1. clean (2 × 1) Si(001) surface, band of the Si-H stretch of SiH bonded to three Si (one mode per cell) at the reacting site after the step Si2H6(g) → Si2H5* + H* (at neighbouring atoms of two dimers in one row (bare Si and bare Ge)), 2.4 nm² cell: DFT (PBEsol) (remark: the product may have lower forms) harmonic normal-mode frequency 2077 cm-1
2. a-SiO2 (4.1 OH/nm²), band of the Si-O stretch of OH bonded to Si (mixed with the motion of the slab's own bonds; the lower in wavenumber of 2 such; one mode per cell) at the reacting site before the step O-H* + SiH2I2 → O-SiH2I* + HI, 1.5 nm² cell: r2SCAN+rVV10 (remark: such values missed their lab check in r2SCAN+rVV10; one small patch, and a learned potential made the glass; less sure, as it couples to atoms that were held) harmonic normal-mode frequency 924 cm-1, harmonic wavenumber ν̃ of the deuterated analogue (D instead of H) 907 cm-1